- SiH$_3$N(CH$_3$)$_2$ on N(CH$_3$)$_2$-precovered (4.0 nm⁻²) Si-terminated tetragonal MoSi$_2$(112), cell cross-section 1.24 nm^2: rev-vdW-DF2 (remark: this method missed its lab check on clean surfaces; it binds differently on the clean surface) change in adsorption energy relative to the clean surface (positive = weaker binding) 0.91 eV